Simulation summary

[LAK on r²SCAN geometries] amorphous oxide of Ga and Zn in the atomic ratio 1:1, Ga atom (bonded to 5 O; to 4 O without the defect; 3.31 Å from the defect) at an O vacancy (charge +2; the missing O was bonded to 2 Ga and 2 Zn; nearest metals Ga at 1.9 Å, Zn at 2.2 Å, Zn at 2.3 Å, Ga at 3.3 Å and Zn at 3.6 Å) (remark: such values missed their lab check; a learned potential made the glass; includes a lasting rearrangement of the glass): ⁷¹Ga QCC (C_Q) = -14.4 MHz